## Ir2RhZr3 (space group Immm, no. 71)
r2SCAN results
L* value: 77
CIELAB red-green coordinate a*: 4
yellowness (b*): 3
CIE 1976 a,b chroma: 5

## Tl3Tb5 (space group I4/mcm, no. 140)
r2SCAN results
L* value: 70
CIELAB red-green coordinate a*: 10
yellowness (b*): 8
CIE 1976 a,b chroma: 13

## Zn4Pt5W (space group P4/mmm, no. 123)
r2SCAN results
L* value: 83
CIELAB red-green coordinate a*: 0.00
yellowness (b*): 7
CIE 1976 a,b chroma: 7

## CuPd3Ti (space group Cmcm, no. 63)
r2SCAN results
L* value: 82
CIELAB red-green coordinate a*: 0.00
yellowness (b*): -1
CIE 1976 a,b chroma: 1

## Ta3Nb3Rh2 (space group Pmm2)
r2SCAN results
L* value: 85
CIELAB red-green coordinate a*: -2
yellowness (b*): 0.00
CIE 1976 a,b chroma: 2

## PtRh3La4 (space group Pmm2, no. 25)
r2SCAN results
L* value: 80
CIELAB red-green coordinate a*: -2
yellowness (b*): 2
CIE 1976 a,b chroma: 3

## AuNi3Y2Ge4 (space group P-4m2, no. 115)
r2SCAN results
L* value: 73
CIELAB red-green coordinate a*: 3
yellowness (b*): 1
CIE 1976 a,b chroma: 3

## SrMgCu4 (space group F-43m)
r2SCAN results
L* value: 84
CIELAB red-green coordinate a*: -1
yellowness (b*): 12
CIE 1976 a,b chroma: 12

## CuPt2Hf (space group I4/mmm, no. 139)
r2SCAN results
L* value: 76
CIELAB red-green coordinate a*: 1
yellowness (b*): -5
CIE 1976 a,b chroma: 5

## La3Ba (space group P4/mmm, no. 123)
r2SCAN results
L* value: 84
CIELAB red-green coordinate a*: 0.00
yellowness (b*): -1
CIE 1976 a,b chroma: 1

## Sn2Au2Ba (space group I4/mmm, no. 139)
r2SCAN results
L* value: 81
CIELAB red-green coordinate a*: 5
yellowness (b*): 14
CIE 1976 a,b chroma: 15

## Ga3CuRh4 (space group R-3m, no. 166)
r2SCAN results
L* value: 76
CIELAB red-green coordinate a*: 0.00
yellowness (b*): -2
CIE 1976 a,b chroma: 2

## SnNi4Y2Ge3 (space group P-4m2, no. 115)
r2SCAN results
L* value: 73
CIELAB red-green coordinate a*: 1
yellowness (b*): 8
CIE 1976 a,b chroma: 8

## Pd9Ga2Sn (space group P4/mmm)
r2SCAN results
L* value: 85
CIELAB red-green coordinate a*: 0.00
yellowness (b*): 3
CIE 1976 a,b chroma: 3

## Ca2N2F (space group C2/c, no. 15)
r2SCAN results
L* value: 53
CIELAB red-green coordinate a*: 20
yellowness (b*): 27
CIE 1976 a,b chroma: 34

## Zn17Mg2 (space group R-3m, no. 166)
r2SCAN results
L* value: 91
CIELAB red-green coordinate a*: 0.00
yellowness (b*): -1
CIE 1976 a,b chroma: 1

## MnKTe2 (space group I-4m2, no. 119)
r2SCAN+rVV10 results
L* value: 43
CIELAB red-green coordinate a*: -10
yellowness (b*): -16
CIE 1976 a,b chroma: 19

## AlZn3Pt2Li2 (space group P-4m2, no. 115)
r2SCAN results
L* value: 93
CIELAB red-green coordinate a*: -5
yellowness (b*): 21
CIE 1976 a,b chroma: 22

## AlPt4La2Si3 (space group P-4m2, no. 115)
r2SCAN results
L* value: 71
CIELAB red-green coordinate a*: 7
yellowness (b*): 0.00
CIE 1976 a,b chroma: 7

## Al6Ir5Rh (space group Cmmm, no. 65)
r2SCAN results
L* value: 72
CIELAB red-green coordinate a*: 1
yellowness (b*): 5
CIE 1976 a,b chroma: 5

## NdCoGe (space group P4/nmm)
r2SCAN results
L* value: 70
CIELAB red-green coordinate a*: 3
yellowness (b*): 0.00
CIE 1976 a,b chroma: 3

## Ga6IrRuBa2 (space group Fm-3m, no. 225)
r2SCAN results
L* value: 73
CIELAB red-green coordinate a*: 0.00
yellowness (b*): -1
CIE 1976 a,b chroma: 1

## Cu4La5P4O4Cl2 (space group I4/mmm, no. 139)
r2SCAN results
L* value: 66
CIELAB red-green coordinate a*: -8
yellowness (b*): -5
CIE 1976 a,b chroma: 9

## Ga12NiHo4 (space group Im-3m, no. 229)
r2SCAN results
L* value: 85
CIELAB red-green coordinate a*: -1
yellowness (b*): 0.00
CIE 1976 a,b chroma: 1